Calculated properties

[rVV10] NbWMo2Te8 (P-6m2, hexagonal): a = 3.631 Å, c-axis length = 28.32 Å, volumetric mass density = 7.648 g cm⁻³, ⟨d_NN⟩ = 2.785 Å
[DFT (PBEsol)] Fe4AsP (P4mm, tetragonal), +1.2% (001) biaxial strain: a = 3.533 Å, c-axis length = 5.632 Å, volumetric mass density = 7.779 g cm⁻³, ⟨d_NN⟩ = 2.251 Å, minimum distance from Fe to its nearest neighbors = 2.227 Å, longest Fe–neighbour distance in the first coordination sphere = 2.701 Å
[DFT (r2SCAN)] In5PAs4 (I-4m2, tetragonal), +1.5% strain applied along the [110] axis: a = 4.316 Å, c-axis length = 30.13 Å, volumetric mass density = 5.355 g cm⁻³, ⟨d_NN⟩ = 2.626 Å, minimum distance from As to its nearest neighbors = 2.642 Å, longest As–neighbour distance in the first coordination sphere = 2.644 Å
[DFT (r2SCAN)] Ta2MoVC4 (C2/m), -1% biaxial strain in the (001) plane: a = 10.07 Å, unit-cell parameter b = 3.071 Å, c-axis length = 5.420 Å, volumetric mass density = 11.21 g cm⁻³, ⟨d_NN⟩ = 2.151 Å, minimum distance from C to its nearest neighbors = 2.126 Å